Calculated properties

compound	symmetry	system	method	remark	result
thin-film GaN(0001) capacitor (wurtzite phase, LaO-terminated LaNiO₃(001) electrodes, short-circuited)	-	8 cation layers, ideal cubic perovskite LaNiO₃ strained to fit the film, single domain	r2SCAN+rVV10	not checked against measurements; an electrode reconstructed; an interface reacted	out-of-plane electric field in the film (negative if it opposes the polarization) -5.1 MV/cm
SiH3(NMe2) adsorbed on Ge(111), with one H on each top Ge atom	-	non-dissociative adsorption, θ = 0.80 nm⁻²	RPBE-D3//r2SCAN+rVV10	not checked against measurements	adsorption energy (negative if bound) -0.30 eV
cubic Y2O3	Ia-3	F on O's site next to Ge on Y's site, charge -2, on the Y site with 6 O at 2.25 to 2.33 Å, atom: Y with 5 O at 2.19 to 2.38 Å and 1 F at 2.20 Å, 2.2 Å from the defect	r2SCAN	-	Bader charge of Y (ground state) 2.22 e; change in the Bader charge of Y (from the perfect crystal) 0.01 e
CH₃C(O)₂CHC(C)O adsorbed on the Rh(100) surface	-	-	rev-vdW-DF2	-	shortest bond from adsorbate C to surface Rh 2.07 Å; shortest bond from adsorbate O to surface Rh 2.04 Å; longest C-C bond length within the adsorbate 1.53 Å; longest C-O bond length within the adsorbate 1.44 Å